Calculations on Ba₂TmReO₆ (Fm3̄m, #225) with DFT-r2SCAN yield a size of the spin moment μS per rhenium atom with spin-orbit interaction, neglecting 4f moments of 0.90 μB and a net spin magnetic moment with spin-orbit coupling, excluding 4f moments of 1.93 μB per formula unit. With DFT-r2SCAN, we obtain for ErPaMoO6 (P42nm) a size of the spin moment μS per molybdenum atom with spin-orbit interaction, neglecting 4f moments of 1.04 μB and a net spin magnetic moment with spin-orbit coupling, excluding 4f moments of 1.99 μB per formula unit. With DFT-r2SCAN, we obtain for Dy₂Cu(SO₄)₂(TeO₃)₂ (P1̄, #2) a size of the spin moment μS per copper atom with spin-orbit interaction, neglecting 4f moments of 0.68 μB. With DFT-r2SCAN, we obtain for Pr6Fe13Tl (I4/mcm) a size of the spin moment μS per praseodymium atom with spin-orbit interaction, neglecting 4f moments of 0.31 μB and a net spin magnetic moment with spin-orbit coupling, excluding 4f moments of 30.12 μB per formula unit. Calculations on Sm₅Ir₂O₁₂ (C2/m, #12) with DFT-r2SCAN yield a size of the spin moment μS per iridium atom with spin-orbit interaction, neglecting 4f moments of 0.48 μB. With r²SCAN+rVV10, we obtain for ErAgUS₄ (Imma, #74) a size of the spin moment μS per uranium atom with spin-orbit interaction, neglecting 4f moments of 1.89 μB and a net spin magnetic moment with spin-orbit coupling, excluding 4f moments of 1.92 μB per formula unit. Calculations on DyCoSn₂ (P1̄, #2) with DFT-r2SCAN yield a size of the spin moment μS per cobalt atom with spin-orbit interaction, neglecting 4f moments of 1.12 μB. Calculations on K₂TbPuTe₄ (P2/m, #10) with r²SCAN+rVV10 yield a size of the spin moment μS per plutonium atom with spin-orbit interaction, neglecting 4f moments of 4.80 μB. With r²SCAN+U, we obtain for TbCrTeO₆ (P3̄1c, #163) a size of the spin moment μS per chromium atom with spin-orbit interaction, neglecting 4f moments of 2.42 μB. With DFT-r2SCAN, we obtain for Tb₂NpN₄ (Pbam, #55) a size of the spin moment μS per neptunium atom with spin-orbit interaction, neglecting 4f moments of 0.96 μB. Calculations on Tm₆FeSb₂ (P6̄2m, #189) with r²SCAN+rVV10 yield a size of the spin moment μS per iron atom with spin-orbit interaction, neglecting 4f moments of 2.40 μB and a net spin magnetic moment with spin-orbit coupling, excluding 4f moments of 0.71 μB per formula unit. With r²SCAN+rVV10, we obtain for Tl₃Ho₂PuS₆ (C2/m, #12) a size of the spin moment μS per plutonium atom with spin-orbit interaction, neglecting 4f moments of 4.53 μB.